Q: What does r2SCAN give for lithium perchlorate (Cmcm)?
A: The ε_s is 8.7.